Within HSE06, the (1110) ordered Mg$_{0.4}$Cd$_{0.6}$Se surface [I$\bar{4}$m2] (Mg$_2$Cd$_3$Se$_5$ termination above Mg$_2$Cd$_3$Se$_5$, from the bulk band edges) is found to have an IP of 6.48 eV.